First-principles data

vanadium substitutional V_Hf in free-standing ML 1T-HfS<sub>2</sub> | dielectric-dependent range-separated hybrid r²SCAN (remark: such values missed their lab check) | transition level above valence band (0/-1) 1.15 eV | transition level below conduction band (0/-1) 1.91 eV | transition level relative to the vacuum level (0/-1) -6.35 eV | transition level above valence band (-1/-2) 2.56 eV | transition level below conduction band (-1/-2) 0.49 eV | transition level relative to the vacuum level (-1/-2) -4.93 eV
Ta (tantalum) (Im-3m, No. 229), under uniaxial tension along [111], all other stress components relaxed | r2SCAN (remark: the structure may change to another form before the highest stress) | strain energy (at 9.4% tensile strain) 80.9 meV/atom | strain energy (at 10% tensile strain) 88.8 meV/atom | strain energy (at 12.5% tensile strain) 122.5 meV/atom | strain energy (at 15% tensile strain) 161.7 meV/atom | strain energy (at 17.5% tensile strain) 207.3 meV/atom | strain energy (at 20% tensile strain) 258.6 meV/atom
Ag<sub>2</sub>SrGe<sub>2</sub> (I4/mmm, No. 139) | LAK (remark: not checked against measurements) | product ρλ of resistivity and mean free path (constant mean free path, along a) 18.6 ×10⁻¹⁶ Ω m² | product ρλ of resistivity and mean free path (constant mean free path, along c) 13.1 ×10⁻¹⁶ Ω m² | product ρλ of resistivity and mean free path (constant mean free path, averaged over directions) 16.3 ×10⁻¹⁶ Ω m²
a-SiO<sub>2</sub> with 4.1 surface OH sites per nm², band of the bend of CH bonded to two C and Hf (mixed with the C-C stretch of CH bonded to two C and Hf; the 3rd highest in wavenumber of 6 such; 2 modes per cell) at the reacting site after the step O-H* + O-Hf(C5H5)(NMe2)2* → (O)2Hf(C5H5)(NMe2)* + HNMe2 (earlier: HfCp(NMe2)3 binds at O-H and loses NMe2 as HNMe2), A<sub>cell</sub> = 1.5 nm² | r²SCAN+rVV10 (remark: one small patch, and a learned potential made the glass; the product may have lower forms) | share of the named motion in the band 76 %
Rh(211)-mediated cleavage of adsorbed cyclo[CH(O)CHCHCHCH] into surface-bound C5H5 and O fragments | rev-vdW-DF2 (remark: not checked against measurements) | reaction energy (each species adsorbed separately) -0.91 eV
C<sub>2</sub>H<sub>4</sub> on Si-terminated RhSi(011) in the MnP structure, indexed with b < a < c | detailed balance with unit sticking on RPBE//rev-vdW-DF2 (remark: the same calculation in rev-vdW-DF2 missed its lab check on binding energies) | log10 of the desorption rate constant in s⁻¹ (200 °C) 12.0 | log10 of the desorption rate constant in s⁻¹ (300 °C) 12.9 | log10 of the desorption rate constant in s⁻¹ (400 °C) 13.4
gaseous Al(iPr), name: isopropylaluminium | binary-encounter-Bethe (BEB) theory on Hartree-Fock orbitals with an ωB97M-V threshold (remark: not checked against measurements) | electron-impact ionization rate coefficient (Maxwellian electrons, kT = 2 eV) 1.2e-15 m³/s | electron-impact ionization rate coefficient (Maxwellian electrons, kT = 3 eV) 5.8e-15 m³/s | electron-impact ionization rate coefficient (Maxwellian electrons, kT = 5 eV) 2.6e-14 m³/s | electron-impact ionization rate coefficient (Maxwellian electrons, kT = 10 eV) 1.1e-13 m³/s
monoclinic hafnium oxide, vacant O site, charge -1, spin 1/2, on the O site with 4 Hf at a mean 2.20 Å, about C1 symmetry, nucleus: Hf with 7 O at 2.04 to 2.26 Å, 5.75 Å from the atom with the most spin | PBEsol on HSE06 geometries | net spin on the atom (in its Voronoi cell) 0.019 electrons
bare Ru(0001), (diisopropylamino)silane adsorbed on a full inhibitor layer of aniline (bound by aniline → C6H6N* + ½ H2; 1.9 per nm²), 1.57 nm² cell, gas at 10 Pa | transition-state theory on optB88-vdW//r²SCAN+rVV10 (remark: not checked against measurements; with estimated vibrations) | log10 of the equilibrium fractional coverage by the intact molecule, ignoring reactions (250 °C) 0.0
wurtzite AlN with Mg on 25% of the cation sites and Si on 25% of the cation sites, stress-free, one quasi-random Al24Mg12Si12N48 cell, uniform polarization reversal through the layered hexagonal structure | HSE06 on r²SCAN+rVV10 geometries (remark: not checked against measurements) | switching barrier 267.8 meV per formula unit
α-aluminum fluoride (R-3c, No. 167), Ni interstitial | r²SCAN with HSE06 band edges (remark: a lower state may be missing; a further charge may be stable) | highest stable charge 2 e | lowest stable charge -2 e
wurtzite aluminum nitride (P6<sub>3</sub>mc, No. 186), W interstitial, neutral defect, directionally averaged | PBEsol (partly with r²SCAN force constants) + T-matrix and Boltzmann transport (remark: the same calculation in r2SCAN missed its lab check; from a small supercell, whose images affect the defect strongly) | lattice thermal conductivity at 300 K (1e17 defects/cm³) 310 W/(m K) | lattice thermal conductivity at 300 K (1e18 defects/cm³) 293 W/(m K) | lattice thermal conductivity at 300 K (1e19 defects/cm³) 204 W/(m K) | lattice thermal conductivity at 300 K (1e20 defects/cm³) 74.7 W/(m K)
I adatom on Si-terminated TaSi<sub>2</sub>(10-12) | detailed balance with unit sticking on rev-vdW-DF2 (remark: this method missed its lab check on binding energies; the surface itself rearranges) | log10 of the desorption rate constant in s⁻¹ (200 °C) -14.9 | log10 of the desorption rate constant in s⁻¹ (300 °C) -9.8 | log10 of the desorption rate constant in s⁻¹ (400 °C) -6.2
CoSi (cobalt monosilicide) (P2<sub>1</sub>3, No. 198), self-supporting film (orientation (100), thickness 1.1 nm), 20-atomic-layer slab, both surfaces Co/Si-terminated and cut 1.32 Å above the next Co/Si layer, T = 300 K, transport along the lower-conductance in-plane <100> direction, projected onto atomic spheres | r2SCAN (remark: magnetic here, unlike the bulk, perhaps spuriously; functionals differ widely on its moments) | share of the ballistic conductance (layer 1 from the top, Si) 1.4 % | share of the ballistic conductance (layer 2 from the top, Co) 17.2 % | share of the ballistic conductance (layer 3 from the top, Co) 15.3 % | share of the ballistic conductance (layer 4 from the top, Si) 0.4 % | share of the ballistic conductance (layer 5 from the top, Si) 0.5 % | share of the ballistic conductance (layer 6 from the top, Co) 11.2 %
a Ga vacancy near the interface of pseudomorphic Al0.5Ga0.5N on GaN(0001), 6.0 Å into the Al0.5Ga0.5N from interface 2, the N face, (000-1), of GaN against Al0.5Ga0.5N, at a site bonded to 4 N | HSE06 (remark: one site in one model; the defect moves or rebonds away from this site; this method missed its lab check) | isotropic N-14 hyperfine coupling of the atom with the most spin (charge state +4) 28.2 MHz
elementary step *Al(CH<sub>3</sub>)<sub>2</sub> + *MoF<sub>5</sub> → *Al(CH<sub>3</sub>)<sub>2</sub>F + *MoF<sub>4</sub> on the Mo(110) surface | r²SCAN+rVV10//rev-vdW-DF2 (remark: this method puts whole depositions too far uphill; a pose with a barely broken bond is lower) | reaction energy (each species adsorbed separately) -0.98 eV
H<sub>2</sub>O<sub>2</sub> on am-Al<sub>2</sub>O<sub>3</sub> with a surface OH concentration of 7.2×10¹⁴ cm⁻², molecularly adsorbed at 0.90 per nm² | r²SCAN+rVV10 (remark: one small patch, and a learned potential made the glass; the surface is metastable, as it has a lower form) | deformation energy of the surface 0.33 eV | deformation energy of the adsorbate 0.10 eV | interaction energy of the deformed adsorbate and surface -1.78 eV | nonlocal dispersion term of the adsorption energy -0.23 eV | zero-point energy change on adsorption 0.08 eV | highest harmonic wavenumber of the adsorbate 3028 cm-1
elementary step SiF<sub>4</sub>* → SiF<sub>3</sub>* + F* on Si-terminated MoSi<sub>2</sub>(10-11) (hexagonal phase) | rev-vdW-DF2 (remark: this method missed its lab check) | activation barrier from the adsorbed reactant 0.97 eV | energy of the transition state relative to the gas-phase reactant 0.75 eV
aqueous conversion of [Cu(C6H15NO3)(H2O)]⁺ (roughly tetrahedral, singlet, ligand bound by 2 alcohol OH and 1 amine N, protonated at alcohol O and coordinated alcohol O ×2) to [Cu(C6H15NO3)]⁺ (tetrahedral, singlet, ligand bound by 3 alcohol OH and 1 amine N, protonated at coordinated alcohol O ×3), balanced by liquid water; ligand, in any protonation state: triethanolamine | LC-ωPBE-D3(BJ)/SMD//B3LYP-D4 with no outer waters (remark: not checked against measurements) | standard Gibbs energy change at 25 °C 13.3 kJ/mol
uncovered (110) face of tungsten, C atom (in C8H24N4Ta; bonded to 3 H and N; C-N 1.47 Å; one of 6 alike) of reacted Ta(NMe2)5 (split into C8H24N4Ta (on W) and C2H6N (on W)), coverage = 0.88/nm2 | r²SCAN on r²SCAN+rVV10 geometries (remark: other products may be lower) | Bader charge of C (ground state) 0.25 e | Bader charge of C (with the core hole, counting its charge) -0.82 e | adsorbate's gain of Bader electrons with the core hole (which overstates the charge transfer) 0.60 | range of the initial-state C 1s shifts over the like atoms (highest less lowest) 0.16 eV
bare CoSi<sub>2</sub>(111) slab with a Si-Co-Si top trilayer, reaction MoO2Cl2 → MoO2Cl* + Cl*, slab cell with a surface area of 1.10 nm² | r²SCAN+rVV10 (remark: this method missed its lab check on barriers; a higher saddle may lie on the way; other bonds change too) | transition-state energy (relative to the separated reactants) -3.29 eV
GaRhZr (P-62m, No. 189), relaxed using the r2SCAN functional | r²SCAN + SOC + Boltzmann transport with a constant mean free path (remark: the same calculation in r2SCAN missed its lab check; so anisotropic that a polycrystal's value can lie far from the mean) | ordinary weak-field Hall coefficient at 295 K (negative if electron-like) (field along a) -1.90 ×10⁻¹⁰ m³/C | ordinary weak-field Hall coefficient at 295 K (negative if electron-like) (field along c) 6.67 ×10⁻¹⁰ m³/C | ordinary weak-field Hall coefficient at 295 K (negative if electron-like) (averaged over directions) 0.954 ×10⁻¹⁰ m³/C
4H-SiC(000-1) covered with H, reaction H* + H* → H2(g) (recombinative desorption) at two neighbouring top atoms (C-H and C-H), lateral cell area of 0.98 nm² | ωB97M-V//r²SCAN+rVV10 (remark: not checked against measurements; its electronic state is in doubt) | reaction energy (to the adsorbed products, before desorption) 4.56 eV | desorption energy of the gaseous product 0.07 eV
freestanding (111)-oriented nonpolar Pbcn Hf<sub>0.5</sub>Zr<sub>0.5</sub>O<sub>2</sub> thin film with a thickness of 5 cation layers, Miller indices referred to a 4.9 × 5.7 × 5.2 Å cell, alternating Hf and Zr planes, clean surface | r²SCAN+rVV10 (remark: not checked against measurements; it may have no barrier to the lower form; only metastable) | surface energy (mean of both faces) 1.6 J/m2 | energy relative to the bulk monoclinic (P21/c) phase 618.8 meV per cation | energy above the lowest structure found for this film 87 meV per cation | magnitude of the difference between its faces' vacuum levels 0.16 eV